the gas-phase proton-transfer reaction Nb(OH)3F2 + H2O → Nb(OH)4F + HF was studied in ωB97X-D3(BJ), where its length of the first reactant's niobium–fluorine bond undergoing reaction equals 1.92 Å, its MBO(Nb–F) for the reacting bond in the first reactant equals 0.82, its Hirshfeld partial charge on the Nb atom of the first reactant equals 1.06 e, its internuclear distance of the reacting H–O bond in the second reactant equals 0.96 Å and its Mayer bond order of the reacting H-O bond in the second reactant equals 1.00.